Calculated properties

HSE12s run on inverse trirutile O6V2W (100), slab thickness = 4.6 Å finished: total magnetic moment per atom = 0.44 μ_B/atom
HSE run on GaNO2Zn2 in Cmc2_1, No. 36, Pb substituting for Ga, 1 out of 6 (remark: doubtful: the moment doesn't fit the electron count, so bands are partly filled on this k-mesh) finished: calculated largest eigenvalue gap in the neighborhood of the Fermi level = 1.186 eV, calculated HOMO-LUMO gap = 0.000 eV, net μ_spin per cell = 0.750 μ_B, largest atomic spin magnetic moment = 0.149 μ_B
MACE-MPA-0 (machine-learned potential) run on AlBiO4 in Cmmm, (100) surface, 13.0 Å film finished: surface energy per unit area = 1.00 J/m2
LDA run on ordered LaAgSi0.5Sn0.5 in P3m1, No. 156, neutral Ag-on-Si antisite, 24-site supercell, all Δμ = 0 relative to the elemental phases (remark: doubtful: it includes the strain energy of another functional's geometry) finished: formation energy E_f = 0.98 eV
LDA run on C5Ti8 in R-3m, No. 166, Ge substituting for C (site 3 of 3), 1 out of 10 (remark: doubtful: the average over energy may be far from the value at the Fermi level itself, and can even change the other way) finished: DOS within ~0.4 eV of EF = 0.574 states/eV per atom
r²SCAN run on ordered Hf0.5Zr0.25Ti0.25Si2 in C222, No. 21 finished: DOS within ~0.4 eV of EF = 0.308 states/eV per atom
GGA-PBEsol run on Al5NiRh6 in Cmmm, No. 65, Sn substituting for Al (site 1 of 3), 1 out of 15 finished: DOS within ~0.4 eV of EF = 0.560 states/eV per atom, spin polarization around the Fermi energy = -20.73 %, net μ_spin per cell = 1.83 μ_B, largest atomic spin magnetic moment = 0.404 μ_B
HSE run on ordered PtGe0.5Sn0.5 (100) in Pmmn, No. 59, slab thickness = 4.0 Å finished: workfunction = 4.75 eV
r²SCAN run on Mg2Pt3Pd8 in P-1, (010) surface, 5.9 Å film finished: DOS within ~0.2 eV of EF = 1.209 states/eV per atom
GGA-PBEsol run on NaCl-type americium monophosphide (001), slab thickness = 11.3 Å finished: total magnetic moment per atom = 3.00 μ_B/atom
HSE run on Al2C2NbZr3 (11-20) in P3m1, No. 156, slab thickness = 4.8 Å finished: DOS within ~0.2 eV of EF = 0.417 states/eV per atom
GGA-PBEsol run on Pt7Sb in Fm-3m, neutral Pt vacancy (next to 10 Pt and 2 Sb), 32-atom cell, Pt-rich finished: formation energy E_f = 0.55 eV
LDA run on SiBiTe3 in R-3, sheet, 1 layer finished: E_vac − E_CBM = 3.99 eV
r²SCAN run on Br3ClFr3K in Amm2, No. 38 finished: V/N = 46.7 Å³/atom
TASK run on Ge4NiPd3 in Pm, No. 6 finished: DOS within ~0.4 eV of EF = 0.270 states/eV per atom
HSE run on Au2Sn2Sr (010) in P2_1/m, No. 11, slab thickness = 4.6 Å finished: DOS within ~0.2 eV of EF = 0.360 states/eV per atom
r2SCAN+D3(BJ) run on β-diarsenic tritelluride in R-3m, No. 166, Ca substituting for Te (6-fold site), 1 out of 21 finished: ΔE_sub = -1.47 eV
GGA-PBEsol run on MgNi2Sc3 in P4/mmm, No. 123 finished: lowest q = 0 optical phonon frequency ν_opt (minus sign if imaginary) = 91.84 cm⁻¹
LDA run on La2Pt6Zn in P-3m1, No. 164 finished: calculated band gap = 0.00 eV
r²SCAN run on C4CsKN4Ni in C2/c, No. 15, neutral K vacancy defect, 44-site supercell, all Δμ = 0 relative to the elemental phases finished: formation energy E_f = 4.80 eV
HSE run on Cl6Fr2InSc in Fm-3m, No. 225 finished: calculated largest eigenvalue gap in the neighborhood of the Fermi level = 3.722 eV, calculated HOMO-LUMO gap = 3.722 eV
HSE run on Pb3SSe5Sn2 in C2/m, No. 12 (remark: doubtful: it includes the strain energy of another functional's geometry) finished: formation energy from the elements = -0.43 eV atom⁻¹
SevenNet-l3i5 (machine-learned potential) run on HfMgRh4Zn2 in P4/mmm, No. 123, neutral Mg vacancy defect, 32-site supercell, all Δμ = 0 relative to the elemental phases finished: formation energy E_f = 2.55 eV
r2SCAN+SOC run on GaRhZr (10-10) in P-62m, No. 189, slab thickness = 6.2 Å finished: calculated band gap = 0.00 eV